Simulation summary

We ran LDA on Re2WTiTe8 (Pm, no. 6) (P = 1 GPa) and found that its calculated band gap Eg is 0.00 eV.
We ran r²SCAN+D3(BJ) on MgHgZnS3 (P3m1, no. 156) (under biaxial strain of -1.6% in the (0001) plane) and found that its calculated band gap Eg is 1.41 eV.